{"formula": "the gas-phase dissociative ionization e⁻ + Hf(NCO)3 → Hf(NCO)2⁺ + NCO + 2 e⁻", "xc": "B2GP-PLYP-D3(BJ)//ωB97X-D3(BJ)", "remark": "not checked against measurements", "thermodynamic threshold energy at 0 K [eV]": 12.51}
{"formula": "gas-phase ion-pair formation e⁻ + TaCl(OMe) → Ta(OMe)⁺ + Cl⁻ + e⁻", "xc": "B2GP-PLYP-D3(BJ)//ωB97X-D3(BJ)", "remark": "not checked against measurements; a ground state's spin is unsure", "thermodynamic threshold energy at 0 K [eV]": 8.41}
{"formula": "gas-phase dissociative ionization e⁻ + GaMe2(NHMe) → GaMe(NHMe)⁺ + CH3 + 2 e⁻", "xc": "B2GP-PLYP-D3(BJ)//ωB97X-D3(BJ)", "remark": "not checked against measurements", "thermodynamic threshold energy at 0 K [eV]": 9.34}
{"formula": "the gas-phase dissociative electron attachment e⁻ + SnMe3(tBu) → SnMe2(tBu)⁻ + CH3", "xc": "r²SCAN-D4//ωB97X-D3(BJ)", "remark": "not checked against measurements", "thermodynamic threshold energy at 0 K [eV]": 1.05}
{"formula": "dissociative electron ionisation of an isolated Ta(NH2)5 molecule into Ta(NH2)4⁺, neutral NH2 and 2 outgoing electrons", "xc": "ωB97M-V//ωB97X-D3(BJ)", "remark": "not checked against measurements", "thermodynamic threshold energy at 0 K [eV]": 8.57}
{"formula": "gas-phase electron-impact dissociative ionization e + SnH3(CF3) → SnH2(CF3)⁺ + H + 2e", "xc": "PBE0-D3(BJ)//ωB97X-D3(BJ)", "remark": "not checked against measurements", "thermodynamic threshold energy at 0 K [eV]": 11.09}
{"formula": "gas-phase dissociative ionization e⁻ + Si(OMe)2(OiPr) → Si(OMe)2 + OiPr⁺ (rearranged) + 2 e⁻", "xc": "r²SCAN-D4//ωB97X-D3(BJ)", "remark": "not checked against measurements", "thermodynamic threshold energy at 0 K [eV]": 8.66}
{"formula": "the gas-phase ion-pair formation e⁻ + SiMe2(tBu) → SiMe2⁻ + tBu⁺ + e⁻", "xc": "B2GP-PLYP-D3(BJ)//ωB97X-D3(BJ)", "remark": "not checked against measurements", "thermodynamic threshold energy at 0 K [eV]": 8.61}
{"formula": "gas-phase reaction e + RhS → S⁺ + Rh + 2e", "xc": "PBE0-D3(BJ)//ωB97X-D3(BJ)", "remark": "not checked against measurements; a ground state's spin is unsure; an atom's spin-orbit lowering may be too small", "thermodynamic threshold energy at 0 K [eV]": 13.95}
{"formula": "gas-phase dissociative electron attachment e⁻ + 4-ClC6H4NH2 → C6H4Cl⁻ (SMILES Clc1cc[c]cc1) + NH2", "case": "parent molecule: 4-chloroaniline", "xc": "CCSD(T)//ωB97X-D3(BJ)", "remark": "not checked against measurements", "thermodynamic threshold energy at 0 K [eV]": 2.97}
{"formula": "the gas-phase dissociative electron attachment e⁻ + AlH2(NHMe) → AlH2 + NHMe⁻", "xc": "r²SCAN-D4//ωB97X-D3(BJ)", "remark": "not checked against measurements", "thermodynamic threshold energy at 0 K [eV]": 3.80}
{"formula": "gas-phase dissociative ionization e⁻ + Rh(acac)(cod) → Rh(cod)⁺ + acac + 2 e⁻", "case": "acac: acetylacetonato, cod: 1,5-cyclooctadiene", "xc": "r²SCAN-D4//ωB97X-D3(BJ)", "remark": "not checked against measurements", "thermodynamic threshold energy at 0 K [eV]": 10.33}
{"formula": "gas-phase dissociative electron attachment e⁻ + CH2C≡CH → CH2C + CH⁻", "case": "parent molecule: propargyl radical", "xc": "B2GP-PLYP-D3(BJ)//ωB97X-D3(BJ)", "remark": "not checked against measurements", "thermodynamic threshold energy at 0 K [eV]": 5.64}
{"formula": "gas-phase electron-impact dissociative ionization e + PtI2 → PtI⁺ + I + 2e", "xc": "ωB97M-V//ωB97X-D3(BJ)", "remark": "not checked against measurements; unsure, as CCSD(T) disagrees; includes a large, rough spin-orbit shift", "thermodynamic threshold energy at 0 K [eV]": 10.95}
{"formula": "gas-phase dissociative electron attachment e⁻ + SiEt(NMe2) → Si(NMe2)⁻ + C2H5", "xc": "r²SCAN-D4//ωB97X-D3(BJ)", "remark": "not checked against measurements; a ground state's spin is unsure", "thermodynamic threshold energy at 0 K [eV]": 2.29}
{"formula": "reaction CoCl2(g) + e⁻ → CoCl⁺(g) + Cl⁻(g) + e⁻", "xc": "r²SCAN-D4//ωB97X-D3(BJ)", "remark": "not checked against measurements", "thermodynamic threshold energy at 0 K [eV]": 9.47}
{"formula": "the gas-phase dissociative electron attachment e⁻ + BCl2(NCO) → BCl2 + NCO⁻", "xc": "ωB97M-V//ωB97X-D3(BJ)", "remark": "not checked against measurements", "thermodynamic threshold energy at 0 K [eV]": 2.26}
{"formula": "the gas-phase dissociative ionization e⁻ + Si2H6 → Si2H5⁺ + H + 2 e⁻", "xc": "B2GP-PLYP-D3(BJ)//ωB97X-D3(BJ)", "remark": "not checked against measurements", "thermodynamic threshold energy at 0 K [eV]": 11.24}
{"formula": "dissociative electron capture by InF(OH) in the gas phase giving InF + OH⁻", "xc": "r²SCAN-D4//ωB97X-D3(BJ)", "remark": "not checked against measurements", "thermodynamic threshold energy at 0 K [eV]": 0.02}
{"formula": "reaction ZrF4(CO)(g) + e⁻ → ZrF3(CO)⁻(g) + F(g)", "xc": "r²SCAN-D4//ωB97X-D3(BJ)", "remark": "not checked against measurements", "thermodynamic threshold energy at 0 K [eV]": 4.47}
{"formula": "reaction SO2F(g) + e⁻ → SO2⁻(g) + F(g)", "xc": "CCSD(T)//ωB97X-D3(BJ)", "remark": "not checked against measurements", "thermodynamic threshold energy at 0 K [eV]": 0.60}
{"formula": "reaction WCl3Br(g) + e⁻ → WCl2Br⁻(g) + Cl(g)", "xc": "B2GP-PLYP-D3(BJ)//ωB97X-D3(BJ)", "remark": "not checked against measurements", "thermodynamic threshold energy at 0 K [eV]": 2.12}
{"formula": "reaction SF2Cl(g) + e⁻ → SFCl⁻(g) + F(g)", "xc": "CCSD(T)//ωB97X-D3(BJ)", "remark": "not checked against measurements", "thermodynamic threshold energy at 0 K [eV]": 0.23}
{"formula": "appearance of F⁺ from gaseous RuHF under electron impact (co-products: RuH + 2 e⁻)", "xc": "B2GP-PLYP-D3(BJ)//ωB97X-D3(BJ)", "remark": "not checked against measurements; a ground state's spin is unsure", "thermodynamic threshold energy at 0 K [eV]": 21.74}